DFT results

In0.5Al0.3125Ga0.1875As/InAlP (75% In) heterostructure on a (001) InP substrate by HSE06 + SOC -> conduction band lineup (second layer measured from the first layer) 0.314 eV, valence band lineup (first layer measured from the second layer) 0.331 eV, calculated energy gap of the first layer 1.114 eV, calculated energy gap of the second layer 1.759 eV
ZnS(110) covered by YIn by DFT-r2SCAN -> interfacial energy -1.59 J m⁻²
orthorhombic Pd3S(001)/rhombohedral Sb2TeSe2(0001) interface by r2SCAN+rVV10 -> shortest nearest-neighbour distance across the interface 2.62 Å
orthorhombic MoO3(100)/trigonal SrMg2N2(0001) heterointerface by r2SCAN+rVV10 with HSE06 band edges -> valence band lineup (film measured from the substrate) -2.06 eV, conduction band lineup (film measured from the substrate) -1.80 eV
fcc Co(100)/cubic ZnSe(100) interface by r2SCAN+rVV10 -> shortest nearest-neighbour distance across the interface 2.35 Å, interface dipole barrier -1.87 eV
Au(110)–1L MoSSe (Se side down) interface by r2SCAN+rVV10 -> work per unit area to rigidly separate the interface 0.785 J m⁻², interlayer distance 2.611 Å, work function Φ of the contact 5.068 eV, vacuum-level shift ΔE_vac upon sheet adsorption 0.039 eV
cubic ScAl3(111)/rhombohedral Bi2Te2Se(0001) interface by r2SCAN+rVV10 (remark: this method failed a lab check: work of separation) -> work per unit area to separate the interface into two free surfaces 0.57 J m⁻²
F-43m AlP(110) on I-42d CuInS2(110) by r2SCAN+rVV10 (remark: this method missed its lab check) -> conduction band lineup (film measured from the substrate) 0.78 eV